Calculations on one Mo atom on free-standing monolayer 1H-MoS2 with a 21.8° tilt boundary of pentagons and heptagons, with Mo-Mo bonds with r2SCAN+rVV10 (remark: this method missed its lab check) yield a maximum binding energy over all sites, relative to the free atom (positive = bound) of 4.80 eV, an ETS − E_free atom for penetration through the sheet of -4.18 eV, an energy of the Mo atom at its global minimum site, bulk Mo as reference of 1.19 eV, an energy at the through-sheet saddle point with respect to bulk molybdenum of 1.82 eV, an energy change from an adatom on the pristine sheet to the most stable site of -3.62 eV and an energy at the through-sheet saddle point with respect to an adatom on the defect-free sheet of -3.00 eV.
With r2SCAN, we obtain for an In atom (bonded to 6 O; 2.98 Å from the defect) at interstitial H (charge +1; as a hydroxyl; nearest metals Zn at 2.5 Å, Ga at 2.5 Å, In at 2.6 Å, Ga at 2.7 Å and In at 2.8 Å) in amorphous 2:1:1 indium-gallium-zinc oxide (remark: not checked against measurements; a learned potential made the glass; without the cell's charged background, about 0.2 eV higher per unit of positive charge; with the core hole its sign may differ) an initial-state In 1s core-level binding energy shift relative to the In average in the defect-free film of 0.07 eV and an initial-state In 1s core-level shift (CLS) from the same atom's binding energy in the pristine structure of -0.12 eV.
With B2GP-PLYP-D3(BJ)//ωB97X-D3(BJ), we obtain for the gas-phase dissociative ionization e⁻ + CH2NMe2 → MeN=CH2⁺ + CH3 + 2 e⁻ (parent molecule: dimethylaminomethyl radical) (remark: not checked against measurements) a thermodynamic threshold energy at 0 K of 9.80 eV.
Calculations on the reaction ZnO(g) → Zn(g) + O(g) with B2GP-PLYP-D3(BJ)//ωB97X-D3(BJ) (remark: not checked against measurements; the neutral has a lower form) yield a D_0 of 1.06 eV.